First-principles data

When hydrogen interstitial (H_i) in low-density amorphous InGaZnO₄, density 5.53 g/cc (sample #3, 168 atoms) is calculated with HISS + transition-state theory with r²SCAN prefactors (remark: a learned potential made the glass; the activation energy is too high, to judge by measurements; the highest saddle's energy is only estimated), the activation energy of the defect's diffusivity (charge +1, 100 to 400 °C) is 1.43 eV and the log10 of the diffusivity's Arrhenius prefactor in cm²/s (charge +1, 100 to 400 °C) is -2.3.